DFT results

Calculations on a struck O lattice atom in HfO₂ (baddeleyite-type monoclinic phase with a < b < c and β = 99°, 192-atom cell, T = 0 K, primary knock-on atom bonded to 4 Hf, launched ~3° off [1̄00] and 43° from head-on with a bonded neighbour, aimed to miss the O atom 2.2 Å ahead by 1.2 Å) with r2SCAN molecular dynamics yield a max. KE of any other atom (E_PKA = 11.9 eV) of 1.4 eV, a max. KE of any other atom (E_PKA = 14.3 eV) of 1.7 eV, a max. KE of any other atom (E_PKA = 17.2 eV) of 2.1 eV and a max. KE of any other atom (E_PKA = 18.8 eV) of 2.3 eV.

Calculations on a struck As lattice atom in GaAs (F4̄3m) (PKA bonded to 4 Ga, 144-atom supercell, 0 K, recoil along [0.75 0.4 1], 54° from the direction to a bonded neighbor, impact parameter 1.3 Å relative to the As atom 3.8 Å ahead) with r2SCAN molecular dynamics yield a max. KE of any other atom (E_PKA = 15.7 eV) of 1.0 eV and a max. KE of any other atom (E_PKA = 17.2 eV) of 1.2 eV.

With r2SCAN molecular dynamics, we obtain for a struck Mg lattice atom in MgO (Fm3̄m) (PKA coordinated by 6 O, 184-atom supercell, 0 K, recoil direction [-1 -0.15 0.14], 12° from the direction to a bonded neighbor, impact parameter 0.4 Å with the O atom 2.0 Å ahead) a max. KE of any other atom (E_PKA = 61.6 eV) of 33.7 eV, a max. KE of any other atom (E_PKA = 74 eV) of 40.7 eV, a max. KE of any other atom (E_PKA = 81 eV) of 44.4 eV and a max. KE of any other atom (E_PKA = 88.7 eV) of 48.3 eV.

Calculations on a struck Si lattice atom in Si (Fd3̄m) (PKA coordinated by 4 Si, 144-atom supercell, 0 K, recoil direction [1 0.28 0.54], 26° from the direction to a bonded neighbor, impact parameter 1.0 Å with the Si atom 2.1 Å ahead) with r2SCAN molecular dynamics yield a max. KE of any other atom (E_PKA = 18.8 eV) of 7.2 eV and a max. KE of any other atom (E_PKA = 20.6 eV) of 7.8 eV.

With r2SCAN molecular dynamics, we obtain for a struck N lattice atom in AlN (P6₃mc) (WZ, PKA coordinated by 4 Al, 192 atoms, 0 K, recoil ≈3° off a bond axis and toward that neighbor, 3° to a PKA→bonded neighbor vector, 71° to c, impact parameter b = 0.1 Å for Al 1.9 Å downrange) a max. KE of any other atom (E_PKA = 11.9 eV) of 6.4 eV, a max. KE of any other atom (E_PKA = 14.3 eV) of 8.1 eV, a max. KE of any other atom (E_PKA = 17.2 eV) of 10.1 eV, a max. KE of any other atom (E_PKA = 20.6 eV) of 12.5 eV, a max. KE of any other atom (E_PKA = 24.8 eV) of 15.6 eV and a max. KE of any other atom (E_PKA = 29.7 eV) of 19.3 eV.

With r2SCAN molecular dynamics, we obtain for a struck O lattice atom in Al₂O₃ (corundum lattice, primary knock-on atom with 4 bonds to Al, 190-atom simulation cell at 0 K, initial velocity along [-0.57 1 -0.43 -0.25], 48° off the direction of a bond partner, impact parameter 1.1 Å for the O atom 4.5 Å ahead) a max. KE of any other atom (E_PKA = 11.9 eV) of 1.7 eV, a max. KE of any other atom (E_PKA = 14.3 eV) of 2.1 eV, a max. KE of any other atom (E_PKA = 17.2 eV) of 2.7 eV, a max. KE of any other atom (E_PKA = 20.6 eV) of 3.3 eV, a max. KE of any other atom (E_PKA = 24.8 eV) of 3.9 eV and a max. KE of any other atom (E_PKA = 29.7 eV) of 3.6 eV.

With r2SCAN molecular dynamics, we obtain for a recoiling C atom in C (Fd-3m) (bonded to 4 C, 184-atom cell at 0 K, kicked about 3° off [100], 52° from pointing at a bonded neighbour, on a line that passes 0.2 Å from the C atom 3.5 Å ahead) a max. KE of any other atom (E_PKA = 35.7 eV) of 2.3 eV.

With r2SCAN molecular dynamics, we obtain for a struck Ge lattice atom in Ge (Fd3̄m) (PKA coordinated by 4 Ge, 144-atom supercell, 0 K, recoil direction [-1 0.19 0], 47° from the direction to a bonded neighbor, impact parameter 1.5 Å with the Ge atom 4.5 Å ahead) a max. KE of any other atom (E_PKA = 18.8 eV) of 2.9 eV and a max. KE of any other atom (E_PKA = 20.6 eV) of 3.3 eV.

With r2SCAN molecular dynamics, we obtain for a struck Si lattice atom in SiO₂ (α-quartz phase, primary knock-on atom with 4 bonds to O, 180 atoms, T = 0 K, initial velocity along [0.5 0.5 -1 -0.51] at 36° to one of its bond vectors, aimed 0.7 Å off the O atom 3.4 Å ahead) a max. KE of any other atom (E_PKA = 11.9 eV) of 2.9 eV, a max. KE of any other atom (E_PKA = 17.2 eV) of 4.3 eV, a max. KE of any other atom (E_PKA = 20.6 eV) of 5.2 eV, a max. KE of any other atom (E_PKA = 24.8 eV) of 6.1 eV, a max. KE of any other atom (E_PKA = 29.7 eV) of 7.3 eV and a max. KE of any other atom (E_PKA = 35.7 eV) of 8.5 eV.

Calculations on a struck N lattice atom in Si₃N₄ (beta-Si₃N₄ lattice, 182 atoms, 0 K, site with 3 Si nearest neighbours and on no triad axis, [-0.03 -0.1 0.13 1] knock-on at 60° to an outgoing bond vector, extrapolating to pass 0.3 Å from a Si site after 3.4 Å) with r2SCAN molecular dynamics yield a max. KE of any other atom (E_PKA = 11.9 eV) of 1.4 eV, a max. KE of any other atom (E_PKA = 14.3 eV) of 1.2 eV, a max. KE of any other atom (E_PKA = 17.2 eV) of 1.4 eV, a max. KE of any other atom (E_PKA = 20.6 eV) of 2.4 eV, a max. KE of any other atom (E_PKA = 24.8 eV) of 4.9 eV and a max. KE of any other atom (E_PKA = 29.7 eV) of 8.1 eV.

Calculations on a struck Si lattice atom in SiC (P6₃mc) (4H structure, one of the nonequivalent lattice sites, 4-fold coordinated by C, 192-atom simulation cell, T = 0 K, initial velocity along [1 -0.01 -0.99 -0.23] at 4° to a nearest-neighbor direction, aimed 0.1 Å wide of the C atom 1.9 Å ahead) with r2SCAN molecular dynamics yield a max. KE of any other atom (E_PKA = 11.9 eV) of 5.4 eV, a max. KE of any other atom (E_PKA = 14.3 eV) of 6.9 eV, a max. KE of any other atom (E_PKA = 17.2 eV) of 8.7 eV, a max. KE of any other atom (E_PKA = 18.8 eV) of 9.7 eV and a max. KE of any other atom (E_PKA = 20.6 eV) of 10.9 eV.